Calculated properties

Calculations on CuSmSrS3 (101) [Pnma, no. 62] with r2SCAN meta-GGA yield a surface energy of 0.6 J/m2. With r2SCAN meta-GGA, we obtain for the (114) surface of Ni2CuSi [I4/mmm] (no spin) a surface energy of 1.9 J/m2. Calculations on PbPd2Sm (10-16) [P63/mmc, no. 194] with r2SCAN meta-GGA yield a surface energy of 1.1 J/m2. Calculations on Ir2Rh5Ta4Hf2Sb7 (10-1) [C2, no. 5] with r2SCAN meta-GGA yield a surface energy of 1.8 J/m2. Calculations on ordered Mg1.5Zn0.5NF (101) [Imm2, no. 44] with r2SCAN+rVV10 yield a surface energy of 1.0 J/m2. With r2SCAN meta-GGA, we obtain for Re4ZrY (21-30) [P63mc, no. 186] a surface energy of 2.7 J/m2. With r2SCAN meta-GGA, we obtain for AlMgGe (112) [Pnma, no. 62] a surface energy of 0.6 J/m2. With RPBE, we obtain for In3Ni (105) [I4/mmm, no. 139] (without spin polarization) a surface energy of 0.5 J/m2. With r2SCAN meta-GGA, we obtain for Ir2OsTi2Ge2 (111) [I-42d, no. 122] (remark: may be polar) a surface energy of 2.2 J/m2. With r2SCAN meta-GGA, we obtain for the (10-11) surface of Ni2IrPt [R-3m] a surface energy of 2.3 J/m2. Calculations on the (021) surface of Lu7AgGe4O20 [P1] with r2SCAN meta-GGA yield a surface energy of 1.1 J/m2. With r2SCAN meta-GGA, we obtain for Lu2CaO4 (100) [P4122, no. 91] a surface energy of 1.3 J/m2. With r2SCAN meta-GGA, we obtain for AlScF6 (100) [Fm-3m, no. 225] a surface energy of 0.8 J/m2. With r2SCAN+rVV10, we obtain for 8H-carborundum (11-21) (remark: may be polar) a surface energy of 3.6 J/m2. As measured, SiC (hexagonal, P63mc) has a mean surface energy of 3 J/m². Calculations on the (0001) surface of TlAcS2 [R-3m] with r2SCAN+rVV10 yield a surface energy of 0.3 J/m2. Calculations on ZrMg2O4 (112) [P4122, no. 91] with r2SCAN meta-GGA yield a surface energy of 1.6 J/m2.